Computed values

compound, symmetry, case, functional, remark, work function [eV]
alpha″-Fe8N (101) surface, -, 8.3 Å film, HSE06, -, 4.54
La2Rh2Zn (001) surface, C2/c, 11.5 Å film, BEEF-vdW, -, 3.64
HfZrNb2Si2 (100) surface, I4mm, 3.8 Å film, r2SCAN+SOC, -, 3.79
InSn3, P63/mmc, "(0001) surface, 10.9 Å film", WC, -, 4.03
Au2SiTe4, -, "(101) thin film, about 10 Å thick (on the ordered crystal's own axes), with S for the outermost Te", r2SCAN, -, 5.42
IrRh2Co4 (100) surface, C2/m, 4.2 Å film, LDA, -, 4.74
Cr2HfVN4 (11-20) surface, R3m, 7.6 Å film, PBEsol, doubtful, 3.78
Zr6Zn5In (001) surface, Immm, 6.5 Å film, r2SCAN+SOC, -, 3.87
Rh8Pt, -, "(110) thin film, about 11 Å thick ({100} on the underlying cubic axes)", PBEsol, -, 5.26
Ta3GeSi5, -, "(001) film, about 13 Å thick ({0001} on the underlying hexagonal axes), with Pt for the outermost Si", r2SCAN+rVV10, -, 4.96
Ta2Nb9 (001) surface, C2/m, 6.2 Å film, PBEsol, -, 3.80
ScZrIn (10-10) surface, P6_3/mmc, 17.3 Å film, HSEsol+SOC, -, 3.66
Zr4NiZn3, P4/mmm, "(110) surface, 11.5 Å film", HISS, -, 4.18
GdB2, -, "(11-20) film, about 8 Å thick, with Hf for the outermost Gd", r2SCAN, -, 4.17
TiW6 (11-20) surface, R-3, 17.6 Å film, MS-PBEl, -, 4.44
AsP, -, "Ge substituting for As in a sheet, 25% Ge", r2SCAN, doubtful, 5.17